[r2SCAN+rVV10] CoRhAs2 (P2_1/m, #11), (010) face, 3.5 Å thick: work function φ = 5.09 eV
[HSE06] YMnNiGe2 (I-4m2, #119), (100) face, 8.0 Å thick: calculated electronic band gap = 0.00 eV
[HSE06] Na2LiScCl6 (R3, #146): calculated widest gap in the density of states around EF = 5.640 eV, calculated ε(lowest unoccupied) − ε(highest occupied) = 5.640 eV
[vdW-DF-cx] LaRu2Sb2 (Cmme, #67), Mn_Ru defect (5-fold site), sublattice concentration 1/12: D(E) averaged from about 0.4 eV below to about 0.4 eV above EF = 0.682 states/eV per atom, spin polarisation in the vicinity of the Fermi level = -8.96 %, net spin magnetic moment per cell = 3.323 μ_B, highest spin moment of any atom = 3.090 μ_B
[HSE06] BaInAlTe4 (P4/nbm, #125), (100) face, 12.8 Å thick: calculated electronic band gap = 2.00 eV
[rev-vdW-DF2] HfSn2Se6 (P-31m, #162): V/N = 26.0 Å³ per atom
[LDA] W5MoN6 (P3m1, #156), Ta_W defect (site 5 of 5), sublattice concentration 1/20 (remark: doubtful: it includes the strain energy of another functional's geometry): energy of substitution = -1.03 eV
[optB86b-vdW] Y6LaSbO12 (R-3, #148) (remark: doubtful: it includes the strain energy of another functional's geometry): ΔH_mix relative to Y3SbO6 (R-3) and Y3LaO6 (R-3) = 8.040 meV per atom